compound & space group & case & theory & remark & result \\
\hline
gaseous RuF3(NH2) & - & name: amidotrifluororuthenium & PBE0-D3(BJ)//ωB97X-D3(BJ) & a ground state's spin is unsure & electronic energy of the singlet relative to the quintet 0.29 eV; electronic energy of the triplet relative to the quintet 0.23 eV \\
W(110) (clean surface) & - & Mo(C6H6)2 adsorbed, 1.13 nm² of surface per supercell & RPBE//r2SCAN+rVV10 & not checked against measurements; a structure isn't fully relaxed; crowded by its periodic images; the adsorbed molecule has a nearly broken bond & molecular adsorption energy (negative if bound) -1.68 eV \\
amorphous Al$_2$O$_3$ with 7.2 OH/nm² & - & MoF6 adsorbed on a full inhibitor layer of (dimethylamino)trimethylsilane (bound by SiMe3(NMe2) + H* → SiC3H9* + C2H7N; 2.7 per nm²), lateral cell area 1.11 nm², under 10 Pa of gas & transition-state theory on r2SCAN+rVV10 & not checked against measurements; one patch of a glass that a learned potential made; the slab has a lower form; with estimated vibrations & log10 of the equilibrium fractional coverage by the intact molecule, ignoring reactions (400 °C) -8.2 \\
amorphous In-Ga-Zn-O (In:Ga:Zn = 3:1:2) & - & Ga atom (bonded to 5 O at 1.87 to 2.00 Å), defect-free, melt-quenched sample 6 & r2SCAN meta-GGA & such values missed their lab check; a learned potential made the glass & quadrupole coupling C_Q of ⁷¹Ga 10.3 MHz; field-gradient asymmetry η 0.40 \\
cleavage of the Zr–O bond by aqueous Cl⁻ in the Zr(OH)$_3$-OZr(OH)$_3$ cluster model of ZrO$_2$ & - & 3 additional explicit water molecules, 1 M etchant, pathway in which the metal first binds the incoming group & LC-ωPBE-D3(BJ)/SMD//B3LYP-D4 & this method missed its lab check; includes the metal's uptake of water; the metal may hold too few waters; forms with a further bridge, which can be much lower, were left out & Gibbs energy of the reactant complex relative to the separated reactants (25 °C) -60.5 kJ/mol; Gibbs energy of the first transition state relative to the separated reactants (Zr-Cl forms, 25 °C) -39.0 kJ/mol; Gibbs energy of the intermediate relative to the separated reactants (with the bond whole and a new group other than water on the metal, 25 °C) -73.6 kJ/mol; Gibbs energy of the second transition state relative to the separated reactants (Zr-O breaks, 25 °C) -20.4 kJ/mol; Gibbs energy of the product complex relative to the separated reactants (25 °C) -27.9 kJ/mol \\
P42/nmc-phase Hf$_{0.5}$Zr$_{0.5}$O$_2$ whose cation sites are 3.12% Mg and whose O sites are 1.56% vacant, the vacancies compensating the dopant & - & lattice-matched to the polar phase's (111) plane under -3% biaxial strain, own minimum-energy orientation, cation disorder from a single Zr$_{16}$Hf$_{15}$MgO$_{63}$ SQS & HSE06 on r2SCAN+rVV10 geometries & the same calculation in r2SCAN+rVV10 missed its lab check; the tetragonal cell is distorted, and is tetragonal only on average & energy relative to the polar Pca21 film -34.7 meV per formula unit \\
NaTaO$_3$ perovskite & - & orthorhombic Pnma film, (001) epitaxy, isotropic in-plane strain -1% & r2SCAN+rVV10 & not checked against measurements & computed band gap 3.26 eV \\
gaseous VO(OiPr)2 & - & name: diisopropoxooxovanadium & binary-encounter-Bethe (BEB) theory on Hartree-Fock orbitals with an ωB97M-V threshold & not checked against measurements; Hartree-Fock's electronic state may differ from DFT's & total electron-impact ionization cross section at 70 eV 22.0 Å²; total electron-impact ionization cross section at 100 eV 22.1 Å²; total electron-impact ionization cross section at 200 eV 18.4 Å²; total electron-impact ionization cross section at 500 eV 11.2 Å²; total electron-impact ionization cross section at 1000 eV 6.88 Å² \\
alpha-quartz SiO$_2$ & #154 & Ga$_{Si}$-P$_{Si}$ associate, charge -1, spin 1/2, about C1 symmetry, nucleus: O with 1 P at 1.60 Å and 1 Si at 1.61 Å, 1.6 Å from the atom with the most spin & PBEsol on HSE06 geometries & this charge is never the stable one & isotropic ¹⁷O hyperfine coupling a -32.7 MHz; axial ¹⁷O hyperfine coupling b (A∥ = a + 2b) -4.18 MHz; quadrupole coupling eQVzz/h of ¹⁷O -7.21 MHz; net spin on the atom (in its Voronoi cell) 0.030 electrons \\
gas-phase reaction SiCl(CH3)3 + cyclo[OSiH2OSiH2OSiH2OSiH2] → Si(CH3)3(OSiH2OSiH2OSiH2OSiH2Cl) & - & second reactant: a molecular model of a siloxane ring of four Si; surface modeled: silica & ωB97M-V//ωB97X-D3(BJ) & - & Eckart tunneling factor at the highest transition state (100 °C) 1; Eckart tunneling factor at the highest transition state (200 °C) 1; Eckart tunneling factor at the highest transition state (300 °C) 1; Eckart tunneling factor at the highest transition state (400 °C) 1 \\
N on O's site in amorphous In-Ga-Zn oxide (In:Ga:Zn = 1:2:1) & - & at an O site originally bonded to Ga at 1.85 Å, Ga at 1.86 Å, In at 2.22 Å & HSE06 (relaxed in HSE06) & a learned potential made the glass; not checked against measurements, and a related check on crystals missed; one site in one model; includes a lasting rearrangement of the glass & effective correlation energy U 0.17 eV \\
amorphous In-Ga-O with In:Ga = 1:2 & - & Ga atom (bonded to 4 O; to 5 O without the defect; 3.25 Å from the defect) at an O vacancy holding one H (charge +1; as H on metal; the missing O was bonded to 2 In and 2 Ga; nearest metals Ga at 1.8 Å, Ga at 2.2 Å, In at 2.3 Å, In at 2.7 Å and Ga at 3.5 Å) & LAK on r2SCAN geometries & such values missed their lab check; a learned potential made the glass; includes a lasting rearrangement of the glass; the sign means little, as η is near 1 & quadrupole coupling C_Q of ⁷¹Ga 14.3 MHz \\
fcc Rh(111) / 4 atomic planes of CsCl-type RuAl(110) / fcc Rh(111) junction & - & stack read upward, surface meshes matched 10:5:10 by count, imposed strain up to 3.2%, close-packed rows and the two electrodes each aligned & GGA-PBEsol & the same calculation in r2SCAN missed its lab check; an idealized interface & work of adhesion (between the RuAl and the upper Rh) 4.74 J/m² \\
MgO & - & Ag$_{Mg}$, lowest-energy configuration for each charge state & DD-r2SCAN & the supercell may bias an open shell's anisotropy; not checked against measurements & isotropic principal value of the elastic dipole (positive if it expands the crystal) (charge +1, Fermi level at the valence band top) 6.0 eV \\
GaN & #186 & mixed threading dislocation, slip vector 1/3⟨11-23⟩, slip plane (1-100), line sense [0001], minimum-energy core found, supercell with a ±b pair spaced 17 Å apart & dielectric-dependent r2SCAN hybrid on r2SCAN geometries & the same calculation in HSE06 missed its lab check & highest filled level above the bulk valence band (with a bulk gap of 3.7 eV) 0.49 eV; lowest empty level above the bulk valence band (with a bulk gap of 3.7 eV) 3.26 eV \\
Cu self-diffusion along the Σ5 (210)[001] symmetric tilt grain boundary in fcc Cu & - & - & RPBE & the same calculation in r2SCAN missed its lab check & activation energy including any defect formation (along [001]) 0.61 eV; activation energy including any defect formation (along [1-20]) 0.64 eV; activation energy in the easiest direction minus the bulk's -1.08 eV \\